First-principles data

Within DFT (PBEsol), a (10-10) thin film of zirconium mononitride (ZrN) (about 11 Å thick, with P for the outermost N) is found to have a mean distance to the nearest neighbour of 2.313 Å, a height between the outermost atoms of 11.16 Å and a distance from a replaced site to the nearest atom of the rest of the film of 2.601 Å. The (100) surface of In2SeS (Pmn21) (4.0 Å film) was studied in DFT (PBEsol), where its ionization potential equals 5.47 eV. The (10-10) surface plane of indium(III) nitride (InN) (15.3 Å film) was studied in hybrid DFT (HSE06), where its electron affinity equals 4.86 eV. Measurements on InN (P63mc) find an electron affinity of 5.7 eV. Within DFT (PBEsol), the (010) FeB-type titanium monosilicide surface (No. 62) (11.0 Å film) is found to have a density of states within about 0.2 eV of the Fermi level of 0.583 states/eV per atom.